Simulation summary

Compound, Symmetry, Functional, Remark, Result
C18H16FNO2S2, P-1, r2SCAN+rVV10, -, formation energy from the elements -0.2 eV per atom
Np2Li3NaSe6, C2/m, r2SCAN, -, maximum sphere-projected spin moment 3.00 Bohr magnetons
Au4AgCu7, C2/m, r2SCAN, -, Cu 3d partial density of states at the Fermi level per eV per Cu atom 0.091; Ag 4d partial density of states at the Fermi level per eV per Ag atom 0.037; Au 5d partial density of states at the Fermi level per eV per Au atom 0.069
Ti2PdS4, C2/m, r2SCAN, "metallic, and in good metals electrons carry most of the heat", "carrier thermal conductivity at 300 K according to the Wiedemann–Franz law 8.8 W m-1 K-1; ratio of bulk modulus to shear modulus 2.40; vl 5.50 km s⁻¹; transverse elastic wave velocity vt 2.84 km s⁻¹; mean acoustic wave velocity 3.18 km s⁻¹; TD 366 K; κph,min 0.93 W m-1 K-1"
LuNiOsSi2, I-4m2, r2SCAN, -, atomic volume 15 Å³/atom
HgY5Se4, I4/m, r2SCAN+rVV10, -, "optical dielectric constant (real part, 633 nm) -1.8; dielectric loss factor ε″ at 633 nm wavelength 11"
HfMnBa2Te5, Cmc2_1, r2SCAN+rVV10, -, E_hull 38 meV atom⁻¹; E_coh per atom 4.38 eV per atom; crystal density 6.19 g/cm³; formation energy per atom including spin-orbit coupling -1.360 eV per atom
GaPdLa, Pnma, r2SCAN, -, "colour parameter L* 77; CIELAB a* (+ red, − green) 0.00; yellowness (b*) 4; C* 4"